Simulation summary

H-covered Ge(001)-2×1, with its top layer of Si, band of the bend of SiH bonded to two Ge (the higher in wavenumber of 2 such; one mode per cell) at the reacting site after the step H* + H* → H2(g) (with both atoms from the first of two neighbouring top atoms that aren't dimerised (SiH-H and SiH-H); each site atom also has an outer H), supercell cross-section 2.6 nm² by rev-vdW-DF2 (remark: not checked against measurements; the product may have lower forms) → out-of-plane IR intensity per cell 0.0 km/mol
SiOCH, modeled as methylated amorphous SiO2 with 2.8 Si-CH3 and 1.4 OH per nm², N,N-dimethylaniline adsorbed, A = 1.45 nm², P = 10 Pa by transition-state theory on ωB97M-V//r2SCAN+rVV10 (remark: not checked against measurements; one patch of a glass that a learned potential made; the slab may have a lower form) → log10 of the equilibrium fractional coverage of the molecular (non-dissociated) precursor state at 250 °C, ignoring its reactions -5.5
the third intermediate in the aqueous cleavage of the Hf-O bond of Hf(OH)3-OHf(OH)3 (a cluster model of HfO2) by H2PO4⁻, 3 further explicit waters, etchant at 1 mol/L, a path on which the metal first binds the new group; at this point: with the bond whole and a new group other than water on the metal by ωB97M-V/SMD//B3LYP-D4 → Wiberg bond order between the central Hf and the leaving O 0.39, intrinsic atomic orbital (IAO) charge on the Hf center 1.70 e, IAO partial charge of the leaving oxygen atom -0.81 e
the gas-phase reaction Pd(C5Me5)2 → Pd(C5Me5) + C5Me5 by ωB97M-V//PBE0-D3(BJ) (remark: not checked against measurements; a ground state's spin is unsure) → reaction enthalpy for bond cleavage at 298 K 249.6 kJ mol⁻¹, ΔG_rxn at 298 K and 1 bar 176 kJ mol⁻¹, ΔG_rxn at 500 K and 1 bar 127 kJ mol⁻¹, ΔG_rxn at 700 K and 1 bar 78 kJ mol⁻¹
non-crystalline In–Ga–Zn oxide with [In]:[Ga]:[Zn] = 3:1:2, In atom (neighbours O at 2.08, 2.09, 2.11, 2.12 and 2.25 Å; nearest metal Ga at 3.12 Å; 4.31 Å from the defect) at an O vacancy (charge +1; the missing O was bonded to 1 In, 2 Ga and 1 Zn; nearest metals In at 1.8 Å, Ga at 2.1 Å, Zn at 2.1 Å, Ga at 2.2 Å and In at 3.8 Å) by DFT-r2SCAN (remark: not checked against measurements; a learned potential made the glass; it may ionize in a larger cell; this method's Ga and In couplings were 30 to 70% too small in two measured radicals; the isotropic part lacks core polarization; this form is never the stable one in HSE06) → isotropic hyperfine constant A_iso of ¹¹⁵In 113 MHz, smallest-magnitude eigenvalue of the In-115 hyperfine matrix 111 MHz, ¹¹⁵In hyperfine coupling tensor principal component (intermediate in magnitude) 112 MHz, ¹¹⁵In A-tensor principal value (largest by absolute value) 117 MHz
an antiparallel bilayer of SnS2 on ZrS2 in AbC BaC stacking, sites lettered from the bottom, anions in capitals, strained to a common lattice by r2SCAN+rVV10 (remark: not checked against measurements) → stacking energy with respect to AbC AcB 11.91 meV per unit cell, perpendicular distance between facing atomic planes of neighbouring layers 3.104 Å, potential step ΔV (upper minus lower vacuum) -25.9 mV, interlayer shear phonon frequency with the layers treated as rigid 15.3 cm-1, rigid-layer LBM frequency 34.7 cm-1, bottom-to-top interlayer electron transfer Δn 0.95 ×10¹² cm⁻²
amorphous InGaZnO4, Zn atom (neighbours O at 1.98, 2.03, 2.07, 2.13 and 2.25 Å; nearest metal Ga at 3.02 Å; 2.31 Å from the defect) at interstitial H (charge 0; as H on metal; nearest metals Zn at 1.8 Å, Zn at 2.3 Å, In at 3.2 Å, Ga at 3.2 Å and In at 3.3 Å) by DFT-r2SCAN (remark: a learned potential made the glass; the structure isn't a minimum in HSE06; this form is never the stable one in HSE06) → local s spin magnetization inside the PAW sphere -0.003 electrons, p-electron spin moment of the atom within its PAW sphere 0.000 electrons, d-orbital spin population in the atom's PAW sphere 0.012 electrons
hydroxyl-terminated α-Al2O3(0001) (15.3 μ-OH/nm²), band of the bend of OH bonded to two Al (the higher in wavenumber of 2 such; 2 modes per cell) at the reacting site after the step O-H* + HfCl4 → O-HfCl3* + HCl, supercell cross-section 1.4 nm² by DFT-PBEsol (remark: not checked against measurements; the product may have lower forms; rough, from few k-points) → infrared band strength per cell, summed over the two in-plane axes 470 km/mol
formation of cyclo[C(CC)CCHCCHCH]* and H* from cyclo[C(CC)CHCHCCHCH]* on the Ru(10-11) facet by r2SCAN+rVV10//rev-vdW-DF2 (remark: the same calculation in rev-vdW-DF2 missed its lab check) → reaction barrier measured from the adsorbed reactant 0.82 eV
amorphous Si3N4 with 4.3 NH2 and 4.3 NH per nm², inhibitor layer of dichlorodimethylsilane (bound by SiMe2Cl2 + H* → SiC2H6Cl* + HCl), 1.16 nm² cell, 0.9 molecules per nm² by r2SCAN+rVV10 (remark: one patch of a glass that a learned potential made; the slab has a lower form) → mean surface-adsorbate Si-N bond length 1.68 Å, average Bader partial charge of the largest surface-bound fragment of a molecule 0.77 e, change in the surface-normal dipole moment per cell compared with the uninhibited surface, positive if its positive end is on the vacuum side -0.13 e Å
gas-phase reaction Zn(OEt)2 → Zn(OEt) + OEt by a collision-limit estimate on r2SCAN-D4//PBE0-D3(BJ) (remark: not checked against measurements) → upper bound on log10(k∞/s⁻¹) at 200 °C -16.0, upper bound on log10(k∞/s⁻¹) at 300 °C -9.7, upper bound on log10(k∞/s⁻¹) at 400 °C -5.2
SiCl3CH3(a) → SiCl2CH3(a) + Cl(a) on the Si-terminated (110) face of Mo3Si by harmonic transition-state theory on optB88-vdW//rev-vdW-DF2 (remark: the same calculation in rev-vdW-DF2 missed its lab check on barriers) → decadic logarithm of the forward rate coefficient in s⁻¹ at 200 °C 7.6, decadic logarithm of the forward rate coefficient in s⁻¹ at 300 °C 8.3, decadic logarithm of the forward rate coefficient in s⁻¹ at 400 °C 8.8, log10 of the backward rate constant in site⁻¹ s⁻¹ at 300 °C and unit coverages 1.4, log10 of the fraction of gas-phase collisions with the surface that lead to reaction at 300 °C -3.1
amorphous Ga-Zn oxide (Ga:Zn = 1:1), Ga atom (neighbours O at 1.81, 1.83, 1.86 and 1.88 Å; nearest metal Ga at 3.00 Å; 4.43 Å from the defect) at an O vacancy (charge +1; the missing O was bonded to 3 Ga; nearest metals Ga at 1.9 Å, Ga at 2.3 Å, Zn at 2.8 Å, Ga at 3.0 Å and Zn at 3.4 Å) by HSE06 on r2SCAN geometries (remark: not checked against measurements; a learned potential made the glass; this method's Ga and In couplings were 30 to 70% too small in two measured radicals; the isotropic part lacks core polarization; this form is never the stable one in HSE06) → isotropic average Tr(A)/3 of the ⁶⁹Ga hyperfine tensor 95.0 MHz, smallest-magnitude principal value of the ⁶⁹Ga hyperfine tensor 92.0 MHz, ⁶⁹Ga hyperfine principal value (intermediate in magnitude) 93.0 MHz, largest-magnitude ⁶⁹Ga A-tensor principal component 101 MHz
α-AlF3 (01-12) surface with one additional AlF3 unit on it, reaction AlI3* → AlI3(g) at the added Al atom (originally bonded to 5 F), 1.92 nm^2 surface supercell by ωB97M-V//r2SCAN+rVV10 (remark: not checked against measurements; a state may be metastable) → E_des(etch product) 2.70 eV
amorphous SiO2 (OH/Si = 1/6, modeled as Si36O75H6), one CH4 molecule, single-cell bottleneck in a ring containing 7 silicon and 7 oxygen atoms, center-to-nearest-atom distance 2.1 Å in the pristine glass, closest approach 2.04 Å between H and O, evaluated at the transition state by r2SCAN+rVV10 (remark: the glass is a bond-switching model; counted from a lower form of the glass; a lower path may be missing) → maximum guest harmonic frequency in the frozen-host approximation 3400 cm-1, ω_harm of the guest (2nd highest mode, fixed host) 3200 cm-1, 3rd largest harmonic wavenumber of the guest species with the host immobilized 3180 cm-1, rigid-host harmonic frequency ω of guest mode 4 (in descending order of frequency) 3070 cm-1, rigid-host harmonic frequency ω of guest mode 5 (in descending order of frequency) 1580 cm-1, rigid-host harmonic frequency ω of guest mode 6 (in descending order of frequency) 1570 cm-1
amorphous As2Se3, reaction As-Se + H2O → As-OH + H-Se of one molecule with one As-Se bond, at one 2.4 Å bond picked as typical, with the attacked As bonded to 3 Se, and the leaving Se to 1 Se and 1 As at an angle of 97° to the bond, at the transition state by r2SCAN+rVV10 (remark: a learned potential made the glass) → net atomic charge on the attacked As (Bader) 0.82 e, net atomic charge of the leaving Se from Bader analysis -0.32 e, q_Bader(O of the molecule) -1.15 e, Bader effective charge of the H atom that undergoes transfer 0.41 e
the reaction CO2* → CO* + O* on Ir(111) precovered with 3.9 C per nm², 1.03 nm² cell by r2SCAN+rVV10//rev-vdW-DF2 (remark: not checked against measurements; the search may have missed a lower arrangement of the layer) → reaction energy E_rxn, non-interacting separate adsorbates -0.33 eV
β-Ga2O3 [C2/m], nitrogen at an interstitial site, charge +3, atom: O with 1 N at 1.39 Å and 1 Ga at 1.96 Å, 1.4 Å from the defect by DFT-r2SCAN (remark: metastable, as the same atoms form a lower defect) → ground-state q_Bader(O) -0.83 e, change in O Bader charge relative to the perfect crystal 0.47 e
clean (111) facet of Cu, reaction MoCl5 → MoCl4* + Cl* at a full inhibitor layer of butylphosphonic acid (bound by BuPO3H2 → PC4H10O3* + ½ H2; 5.4 per nm²), less one molecule per cell,, A = 1.48 nm², P = 10 Pa by transition-state theory on rev-vdW-DF2//r2SCAN+rVV10 (remark: not checked against measurements; each molecule is taken to wait as the bound ion; from a constrained structure, not a true saddle; the adsorbed precursor is ionized, so this holds only at about one per cell; the inhibitors move aside, over an unknown barrier; the reference layer relaxed to a lower form; the top may be a constrained point on the way into the layer; with estimated vibrations) → Arrhenius activation energy at 400 °C, relative to the adsorbed state 1.44 eV, log k (base 10, k in s⁻¹) for the surface reaction from the adsorbed state at 400 °C 2.3, log10(r_fwd / s⁻¹) per site at 400 °C, reverse reaction neglected -4.7
Ta(O)H2⁺ → O⁺ + TaH2 in the gas phase by ωB97M-V//ωB97X-D3(BJ) (remark: not checked against measurements; a ground state's spin is unsure) → dissociation energy at 0 K 14.01 eV
ScF3(100) at its sixfold site, reaction Sc* + 3 F* + 2 Al(CH3)3(g) → Sc vacancy + ScF(CH3)2(g) + 2 AlF(CH3)2(g) at a top Sc atom (originally bonded to 6 F), 1.62 nm² cell by rev-vdW-DF2//r2SCAN+rVV10 (remark: r2SCAN+rVV10 missed its lab check on which materials etch; includes a rearrangement of the surface; the vacancy's form may be peculiar to r2SCAN+rVV10) → net reaction energy per atom removed 5.42 eV
PdO2 [P42/mnm] by r2SCAN+rVV10//rev-vdW-DF2 (remark: not checked against measurements; counts from a falsely ferromagnetic state of an element; has imaginary modes; open d shells are described poorly without a U) → formation free energy at 200 °C including harmonic vibrational contributions, with solid Pd and O2 gas at 1 bar as reference states -0.175 eV atom⁻¹, formation free energy at 300 °C including harmonic vibrational contributions, with solid Pd and O2 gas at 1 bar as reference states -0.119 eV atom⁻¹, formation free energy at 400 °C including harmonic vibrational contributions, with solid Pd and O2 gas at 1 bar as reference states -0.065 eV atom⁻¹
Ag [Fm-3m], freestanding (111) thin film (t = 4.98 nm), 21-layer slab by DFT-r2SCAN → optimized spacing between layers 1 and 2, counted from the top surface 2.357 Å, optimized spacing between layers 2 and 3, counted from the top surface 2.350 Å, optimized spacing between layers 3 and 4, counted from the top surface 2.358 Å
am-In2O3, O atom (bonded to 4 In; 2.60 Å from the defect) at an O vacancy holding one H (charge -1; as H on metal; the missing O was bonded to 3 In; nearest metals In at 1.8 Å, In at 1.9 Å, In at 2.2 Å, In at 3.5 Å and In at 3.5 Å) by HSE06 on r2SCAN geometries (remark: such values missed their lab check; a learned potential made the glass; it may ionize in a larger cell; metals trap two of the electrons, and in HSE06 such forms are almost never as stable as charge +1) → C_Q(¹⁷O) -3.77 MHz
Ni(PF3)3 adsorbed on Si-terminated NiSi2(111) by optB88-vdW//rev-vdW-DF2 (remark: the same calculation in rev-vdW-DF2 missed its lab check) → formation energy referenced to solid Ni and gas-phase HF, PH3 and H2 -6.94 eV
H/Si(001)-(2×1), H-covered everywhere but the reaction site, reaction SiHCl3(g) → SiHCl2* + Cl* (dissociative adsorption; SiHCl2 goes to the C atom and Cl to the Si atom) at the two atoms of one dimer (bare Si and bare C), periodic surface cell, 2.36 nm² by RPBE//r2SCAN+rVV10 (remark: not checked against measurements) → binding energy before reaction (negative if bound) 0.24 eV, reaction energy relative to the separated reactants -1.28 eV
Si(100)-(2×1) surface with one NH2 and one H per dimer and all NH2 groups aligned on one side of the row, reaction NH2* + aniline → NHPh* + NH3, A = 1.18 nm², P = 10 Pa by transition-state theory on ωB97M-V//r2SCAN+rVV10 (remark: r2SCAN+rVV10 missed its lab check on sticking probabilities; with estimated vibrations) → log10(net TOF / s⁻¹) at 150 °C, without competing reactions -12.5, log10(net TOF / s⁻¹) at 250 °C, without competing reactions -10.4, log10(net TOF / s⁻¹) at 350 °C, without competing reactions -8.9, log10(net TOF / s⁻¹) at 450 °C, without competing reactions -7.9
amorphous Ga-Zn oxide (Ga:Zn = 2:1), O atom (bonded to 2 Ga and 1 Zn at 1.83 to 2.05 Å), defect-free, quenched sample 2 by r2SCAN with semicore states (remark: such values missed their lab check; a learned potential made the glass) → C_Q(¹⁷O) 4.83 MHz
an N dangling bond (backed by two Si) near the interface of Si2N2O on Si(001), 4.7 Å into the amorphous Si2N2O from interface 2, total charge 0, reaction: N-H + H′2 → N-H′ + HH′ by DFT-HSE06 (remark: one path at one site in one model; not checked against measurements) → Ea (forward) 2.75 eV, reverse barrier 2.75 eV, total-energy change from initial to final state 0.00 eV
asymmetric 43.2° grain boundary (5 -8 4)/(-10 -2 1) (Σ35) in CsCl-type RhAl by LAK + Landauer transport (remark: the same calculation in r2SCAN missed its lab check on pure metals' clean boundaries) → RA 3.51 fΩ m², ⟨R⟩ for electrons impinging from the (5 -8 4) grain 58.2 %, ⟨R⟩ for electrons impinging from the (-10 -2 1) grain 61.6 %, G/A (Landauer) 0.1709 ×10¹⁵ S/m²
polar orthorhombic (Pca21) ZrO2 with Al on 6.25% of the cation sites and compensating vacancies on 1.56% of the O sites, (001) film at -1% biaxial strain, one quasi-random Zr30Al2O63 cell by DFT (LDA) (remark: not checked against measurements) → a 5.138 Å, lattice constant b 4.950 Å, unit-cell edge c 5.052 Å
freestanding Hf0.5Zr0.5O2 membrane with (101) faces and 5 cation layers, derived from the tetragonal P42/nmc polymorph, bare slab biaxially strained by +3%, Hf and Zr on alternating cation planes, indices based on a 3.6 × 3.6 × 5.2 Å unit cell by r2SCAN+rVV10 (remark: not checked against measurements; it may have no barrier to the lower form; only metastable; the k-mesh can miss a band edge) → ionization potential E_vac − E_VBM at the positively polarized surface 6.87 eV, ionization energy of the negative polar surface 6.98 eV, electron affinity χ of the positively poled surface 2.66 eV, electron affinity (negative polarization face) 2.77 eV, calculated E_gap (counting any surface states) 4.21 eV